Computed values

Ti5P6 [Cmmm] by DFT (PBEsol) → calculated band gap E$_{g}$ 0.00 eV
TaVSi [P-62m] by DFT (PBEsol) → mean atomic volume 14.3 Å³ per atom
ScSi [No. 62] by DFT-LDA (remark: doubtful: it includes the strain energy of another functional's geometry) → ΔE$_{f}$ -0.91 eV atom⁻¹
PuGe$_{3}$ [No. 221] by DFT-LDA (remark: not the ground state) → magnetic moment 1.17 μB/atom